DFT results

At the GFN1-xTB (tight binding) level, ordered InP0.75Sb0.25 [P3m1] (lattice parameters set to In4As3Sb values) shows a C44 of 13.57 GPa.
Experimentally, Cu (Fm-3m) has a C44 of 75.4 GPa (cubic, single crystal, 298 K), a Poisson's ratio of 0.36 (298 K), a longitudinal speed of sound of 4660 m/s (sheet, grade M-1, acoustic wave velocities), a transverse speed of sound of 2270 m/s (298 K, rolled) and a Debye temperature of 343 K (fcc). At the rev-vdW-DF2 level, fcc Cu shows a C44 of 79.75 GPa, a Voigt-Reuss-Hill Poisson ratio ν_VRH of 0.343, a polycrystalline longitudinal elastic wave velocity vl of 4.967 km/s, a transverse elastic wave velocity in the polycrystal of 2.428 km/s and a θD from elastic constants of 355.3 K.
According to MACE-MPA-0 (machine-learned potential), AuInS2 [P3m1] has a C44 of 2.50 GPa.
At the PET-OMat-S (machine-learned potential) level, Ti2Nb3CrN6 [P3m1] shows a C44 of 153.1 GPa.